Computed values

r²SCAN gives Ce3PN5 (space group I4/mcm) a valence band edge splitting ΔEv between spin channels of 1.19 eV and a spin splitting between the conduction band edges of 0.40 eV. HSE gives Cs2Cu3ZrF12 (space group P21/m) a theoretical min. direct gap of 4.15 eV.